[transition-state theory on rev-vdW-DF2//r²SCAN+rVV10] amorphous Si3N4 with 4.3 NH2 and 4.3 NH per nm², reaction Mo(CO)6 → MoC6O6(NH2)* (in which the surface's Si-N bond parts, with what it took from the surface in brackets) at a full inhibitor layer of trichloro(propyl)silane (bound by Si(nPr)Cl3 + H* → SiC3H7Cl2* + HCl; 2.6 per nm²), less one molecule per cell,, 1.16 nm² cell, gas at 10 Pa (remark: not checked against measurements; from a constrained structure, not a true saddle; its edge-sharing tetrahedra may be unusually reactive; one patch of a glass that a learned potential made; the slab has a lower form; with estimated vibrations): lg(k/s⁻¹) for the reaction starting from the adsorbed state, 250 °C = -7.9
[transition-state theory on rev-vdW-DF2//r²SCAN+rVV10] bare (111) face of copper, reaction Ru(EtCp)2 → Ru(EtCp)* + EtCp* (Ru(EtCp)2 = bis(ethylcyclopentadienyl)ruthenium) at a full inhibitor layer of 1-octanethiol (bound by OctSH → C8H17S* + ½ H2; 6.1 per nm²), less one molecule per cell,, 1.48 nm² surface unit cell, gas-phase pressure of 10 Pa (remark: not checked against measurements; from a constrained structure, not a true saddle; the inhibitors move aside, over an unknown barrier; with estimated vibrations): lg(k/s⁻¹) for the reaction starting from the adsorbed state, 250 °C = -46.7
[transition-state theory on HSE06-D3(BJ)//r²SCAN+rVV10] a-SiO2 slab with 4.1 surface OH per nm², reaction [C2H3O2]* + HfCp2Cl2 → Cl* + [C2H3O2]Hf(C5H5)2Cl (HfCp2Cl2 = dichlorobis(cyclopentadienyl)hafnium) at a full inhibitor layer of acetic acid (bound by AcOH + OH* → C2H3O2* + H2O; 3.4 per nm²), less one molecule per cell,, 1.45 nm² surface unit cell, gas-phase pressure of 10 Pa (remark: not checked against measurements; one patch of a glass that a learned potential made; the slab has a lower form; with estimated vibrations): lg(k/s⁻¹) for the reaction starting from the adsorbed state, 250 °C = -12.3
[transition-state theory on HSE06-D3(BJ)//r²SCAN+rVV10] amorphous HfO2 with 6.7 OH per nm², reaction O-H* + HfI4 → O-HfI3* + HI at a full inhibitor layer of aniline (bound by aniline + OH* → C6H6N* + H2O; 4.2 per nm²), 1.19 nm² cell, gas at 10 Pa (remark: not checked against measurements; a higher saddle may lie on the way; one patch of a glass that a learned potential made; with estimated vibrations): lg(k/s⁻¹) for the reaction starting from the adsorbed state, 250 °C = -9.1
[transition-state theory on rev-vdW-DF2//r²SCAN+rVV10] bare (110) face of tungsten, reaction [C2H3O2]* + Ru(tmm)(CO)3 → [C2H3O2]Ru(tmm)(CO)2* + CO (Ru(tmm)(CO)3 = tricarbonyl(trimethylenemethane)ruthenium) at a full inhibitor layer of acetic acid (bound by AcOH → C2H3O2* + ½ H2; 7.4 per nm²), less one molecule per cell,, 1.48 nm² surface unit cell, gas-phase pressure of 10 Pa (remark: not checked against measurements; a lower path may exist; an unconfirmed saddle; with estimated vibrations): lg(k/s⁻¹) for the reaction starting from the adsorbed state, 250 °C = -10.5
[transition-state theory on HSE06-D3(BJ)//r²SCAN+rVV10] H-capped silicon (100)-(2×1) surface, one H on each atom of the dimers, reaction Si-H* + HfCp2Cl2 → Si-Hf(C5H5)Cl2* + CpH (HfCp2Cl2 = dichlorobis(cyclopentadienyl)hafnium), 1.18 nm² surface unit cell, gas-phase pressure of 10 Pa (remark: r2SCAN+rVV10 missed its lab check on sticking probabilities; with estimated vibrations): lg(k/s⁻¹) for the reaction starting from the adsorbed state, 250 °C = -7.8
[transition-state theory on ωB97M-V//r²SCAN+rVV10] a-Al2O3 slab with 7.2 surface OH per nm², reaction nPrCOOH → C4H7O2* + H* (nPrCOOH = butanoic acid), 1.11 nm² surface unit cell, gas-phase pressure of 10 Pa (remark: r2SCAN+rVV10 missed its lab check on sticking probabilities; one patch of a glass that a learned potential made; the slab has a lower form): lg(k/s⁻¹) for the reaction starting from the adsorbed state, 250 °C = 12.7
[transition-state theory on rev-vdW-DF2//r²SCAN+rVV10] bare (0001) face of ruthenium, reaction HfCp(NMe2)3 → Hf(C5H5)(NMe2)2* + NMe2* (HfCp(NMe2)3 = (cyclopentadienyl)tris(dimethylamido)hafnium) at a full inhibitor layer of 3-hexyne (bound by hexyne → C6H9* + ½ H2; 3.2 per nm²), 1.57 nm² surface unit cell, gas-phase pressure of 10 Pa (remark: not checked against measurements; from a constrained structure, not a true saddle; the inhibitors move aside, over an unknown barrier; with estimated vibrations): lg(k/s⁻¹) for the reaction starting from the adsorbed state, 250 °C = -26.7
[transition-state theory on ωB97M-V//r²SCAN+rVV10] hydroxylated m-ZrO2(-111), bridging OH coverage 4.5 nm⁻², reaction Hf(NMe2)4 → Hf(NMe2)3* + NMe2* (Hf(NMe2)4 = tetrakis(dimethylamido)hafnium), 1.33 nm² surface unit cell, gas-phase pressure of 10 Pa (remark: r2SCAN+rVV10 missed its lab check on sticking probabilities; includes a rearrangement of the surface; with estimated vibrations): lg(k/s⁻¹) for the reaction starting from the adsorbed state, 250 °C = -1.0
[transition-state theory on HSE06-D3(BJ)//r²SCAN+rVV10] Cu2O(100) with 5.6 bridging OH per nm² (a model of copper's native oxide), reaction Ru(EtCp)(NC4H4) → Ru(NC4H4)* + EtCp* (Ru(EtCp)(NC4H4) = (ethylcyclopentadienyl)(pyrrolyl)ruthenium), 1.43 nm² cell, gas at 10 Pa (remark: r2SCAN+rVV10 missed its lab check on sticking probabilities; with estimated vibrations): lg(k/s⁻¹) for the reaction starting from the adsorbed state, 250 °C = -23.8
[transition-state theory on optB88-vdW//r²SCAN+rVV10] clean (100) surface of TiN, reaction thiophene → C4H3S* + H* (by C-H scission, with the H going to the surface's N), 1.16 nm² surface unit cell, gas-phase pressure of 10 Pa (remark: r2SCAN+rVV10 missed its lab check on sticking probabilities; its electronic state is in doubt; with estimated vibrations): lg(k/s⁻¹) for the reaction starting from the adsorbed state, 250 °C = -0.3
[transition-state theory on rev-vdW-DF2//r²SCAN+rVV10] amorphous MoO3 with 4.1 OH per nm² (a model of molybdenum's native oxide), reaction SiMe2(NMe2)2 → SiMe2(NMe2)* + NMe2* (SiMe2(NMe2)2 = bis(dimethylamino)dimethylsilane), 1.46 nm² cell, gas at 10 Pa (remark: this method missed its lab check on sticking probabilities; a structure isn't fully relaxed; an electron probably moves on adsorption; one patch of a glass that a learned potential made; the adsorbed molecule is an ion; with estimated vibrations): lg(k/s⁻¹) for the reaction starting from the adsorbed state, 250 °C = 1.6